* In2Ga2Al3N7 [R3m]: PBEsol transverse sound velocity v_t of the polycrystalline aggregate 3.988 km s⁻¹, elastic Debye temperature θ_D 576.6 K
* Fe2Ni2Tl [R-3m]: PBEsol transverse sound velocity v_t of the polycrystalline aggregate 1.699 km s⁻¹, elastic Debye temperature θ_D 243.8 K
* Zr4Ti3VAs4 [C2/m]: PET-MAD-S 1.6 (machine-learned potential) transverse sound velocity v_t of the polycrystalline aggregate 2.957 km s⁻¹, elastic Debye temperature θ_D 378.1 K
* K2Pt3Se4 [Fmmm]: PBEsol transverse sound velocity v_t of the polycrystalline aggregate 1.024 km s⁻¹, elastic Debye temperature θ_D 116.5 K
* Hg3STe2 [C2]: PBEsol transverse sound velocity v_t of the polycrystalline aggregate 1.203 km s⁻¹, elastic Debye temperature θ_D 131.1 K
* B5N2P2As [I-4m2]: BEEF-vdW transverse sound velocity v_t of the polycrystalline aggregate 6.802 km s⁻¹, elastic Debye temperature θ_D 1041 K
* TiW [Cmmm]: PBEsol transverse sound velocity v_t of the polycrystalline aggregate 2.213 km s⁻¹, elastic Debye temperature θ_D 297.1 K
* Mn2NiPt9 [P-3m1]: MACE-MPA-0 (machine-learned potential) transverse sound velocity v_t of the polycrystalline aggregate 2.172 km s⁻¹, elastic Debye temperature θ_D 294.4 K
* Au2Ag8InSb [C2/m]: MACE-MPA-0 (machine-learned potential) transverse sound velocity v_t of the polycrystalline aggregate 1.292 km s⁻¹, elastic Debye temperature θ_D 163.0 K
* Mn3NiN [P-4m2]: PBEsol transverse sound velocity v_t of the polycrystalline aggregate 3.583 km s⁻¹, elastic Debye temperature θ_D 543.0 K
* ScGa3Al2 [P-3m1]: PBEsol transverse sound velocity v_t of the polycrystalline aggregate 2.997 km s⁻¹, elastic Debye temperature θ_D 386.0 K
* Sc2O2S [C2/c]: r2SCAN transverse sound velocity v_t of the polycrystalline aggregate 3.720 km s⁻¹, elastic Debye temperature θ_D 517.1 K
* Cs3RbMg4Bi4 [I4mm]: MACE-MPA-0 (machine-learned potential) transverse sound velocity v_t of the polycrystalline aggregate 1.423 km s⁻¹, elastic Debye temperature θ_D 138.6 K
* Ni4Ag [R-3m]: r2SCAN transverse sound velocity v_t of the polycrystalline aggregate 2.763 km s⁻¹, elastic Debye temperature θ_D 402.8 K
* Cd4As3P5 [P2]: r2SCAN transverse sound velocity v_t of the polycrystalline aggregate 2.314 km s⁻¹, elastic Debye temperature θ_D 267.8 K
* Cs4BaSr3Bi4 [I-42m]: PBEsol transverse sound velocity v_t of the polycrystalline aggregate 1.131 km s⁻¹, elastic Debye temperature θ_D 102.4 K